First-principles data

Within HSE06, near-interfacial O_i defect in a SiO2/Si3N4 stack (2.9 Å into the amorphous Si3N4 from interface 1, bonded to 2 Si at charge +1, bonded to 2 Si at charge -2) (remark: one site in one model; includes a wider rearrangement of the stack; this method missed its lab check) is found to have a (0/-2) charge transition level above the a-Si3N4 VBM of 3.00 eV, a depth of the (0/-2) defect level below the conduction band edge of amorphous Si3N4 of 1.44 eV, a (0/-2) charge transition level above the a-SiO2 VBM of 5.42 eV and a depth of the (0/-2) defect level below the conduction band edge of amorphous SiO2 of 2.05 eV.